Simulation summary

crystal	case	theory	remark	infrared band strength per cell for out-of-plane polarisation [km/mol]
α-cristobalite SiO2(101) with a single-silanol density of 4.9 nm⁻²	band of the symmetric Hf-O stretch of O bonded to two Hf (mixed with the skeletal bend at Hf bonded to three Cl and two O; one mode per cell) at the reacting site after the step Hf-O-H* + HfCl4 → Hf-O-HfCl3* + HCl (earlier: HfCl4 binds at O-H and loses Cl as HCl, then H2O replaces the grafted group's Cl with OH, releasing HCl (three times)), cell area 1.6 nm²	PBEsol	not checked against measurements; the product may have lower forms; less sure, as it couples to atoms that were held	9.2
clean Si(001)-(2×1) surface	band of the torsion of SiH2 bonded to Si (mixed with the rock of SiH2 bonded to Ge and Si; Ge-Si stretch of SiH2 bonded to Ge and Si; the higher in wavenumber of 2 such; one mode per cell) at the reacting site after the step Si2H6(g) → Si2H5* + H* (at the two atoms of one dimer (bare Si and bare Ge)), cell area 2.4 nm²	rev-vdW-DF2	not checked against measurements; the product may have lower forms	1.3